PBE+D3(BJ) run on Ta2Se3S (space group P3m1), neutral S-on-Se antisite (site 3 of 3), 24-atom cell finished: density of states within about 0.4 eV of the Fermi level = 0.481 states/eV per atom
DFT-r2SCAN run on Pd2As (space group P31m), P_As (site 1 of 2), 1/9 substitution finished: density of states within about 0.4 eV of the Fermi level = 0.502 states/eV per atom
PW91 run on Rh2CuS4 (space group I4_1/amd), neutral V_Cu, 28-atom simulation cell (remark: doubtful) finished: density of states within about 0.4 eV of the Fermi level = 0.602 states/eV per atom
DFT-PBEsol run on Al6CoRhRu4 (space group P4mm), Ga_Al (next to 6 Al, 2 Co, 2 Rh and 4 Ru), x_Ga = 16.7% (remark: doubtful) finished: density of states within about 0.4 eV of the Fermi level = 0.550 states/eV per atom
DFT-PBE run on NbMoSe4 (space group P-6m2) finished: density of states within about 0.4 eV of the Fermi level = 0.401 states/eV per atom
DFT (LDA) run on WMoNb (space group P-3m1) finished: density of states within about 0.4 eV of the Fermi level = 0.519 states/eV per atom, energy of mixing from NbMo2 and NbW2 in the P-3m1 structure = -0.192 meV/atom
DFT-PBE run on ordered GeTe0.5S0.5Se, neutral Te_S in a sheet, 36-atom simulation cell finished: density of states within about 0.4 eV of the Fermi level = 0.414 states/eV per atom
DFT (LDA) run on 1T-NbSe2 (space group P-3m1), Bi substituting for Nb, 25% Bi finished: density of states within about 0.4 eV of the Fermi level = 0.428 states/eV per atom
rSCAN run on Ga3AsSb2 (space group P3m1), +3% biaxial epitaxial strain on (0001), i.e. {111} referred to the cubic parent cell (remark: doubtful) finished: density of states within about 0.4 eV of the Fermi level = 0.037 states/eV per atom
DFT-PBE run on MnP-type NiSi (space group Pnma), Au substituting for Ni, 25% Au finished: density of states within about 0.4 eV of the Fermi level = 0.372 states/eV per atom
DFT-PBEsol run on CsOs2O6 (space group I41/amd), neutral O vacancy, 36-atom cell finished: density of states within about 0.4 eV of the Fermi level = 0.547 states/eV per atom
DFT-PBEsol run on Pd3NaO4 (space group Pm-3n) finished: density of states within about 0.4 eV of the Fermi level = 0.448 states/eV per atom
DFT-PBEsol run on In4LaCa3 (space group I-4m2) finished: density of states within about 0.4 eV of the Fermi level = 0.561 states/eV per atom, energy of mixing from CaIn and LaIn in the I4/mmm structure = -1.836 meV/atom
DFT-PBE run on MoTaS4 (space group P-6m2) finished: density of states within about 0.4 eV of the Fermi level = 0.329 states/eV per atom
PW91 run on CoPtLu2Sb2 (space group R3m) finished: density of states within about 0.4 eV of the Fermi level = 0.610 states/eV per atom
DFT-PBEsol run on LaSc (space group Pmma) finished: density of states within about 0.4 eV of the Fermi level = 1.397 states/eV per atom, highest zone-centre vibration of the computed cell = 172.8 cm⁻¹